Q: What does r2SCAN molecular dynamics give for the recoil ejection of H2O from the surface of α-cristobalite SiO2(101) with 4.9 F per nm², then modified (added HF: 1.2 per nm²) (kick along the outward normal to the group H2O as a whole, which has no covalent bonds to the surface and whose O lies 0.46 Å below the highest atom, 1.63 nm² cell at 0 K) (remark: not checked against measurements; may be off, as the trajectory didn't conserve energy well)?
A: The estimated final outward KE of escaped H2O following a recoil of 0.2623 eV is 0.00 eV.